Calculations on Cs2MgZn2Te4 in Ibam with DFT (r2SCAN) yield a volume per atom of 36.4 Å³ per atom.

Calculations on MgSnN2 in P-4m2 with hybrid DFT (HSE06) yield a volume per atom of 13.8 Å³ per atom.